{"compound": "ordered GeSe0.25Te0.25S0.5", "space_group": "Pm", "method": "hybrid DFT (HSE06)", "remark": "doubtful: it includes the strain energy of another functional's geometry", "energy of mixing from Ge4SeTe3 and Ge4SeS3 in the Pm structure [meV/atom]": -6.429}